Calculations on Si(100)-(2×1), with one F on each dimer atom with HSE06//r2SCAN+rVV10 (remark: a thin slab's edges, which may be those of its other face) yield a valence band maximum relative to the vacuum level of -7.05 eV and a conduction band minimum relative to the vacuum level of -5.41 eV.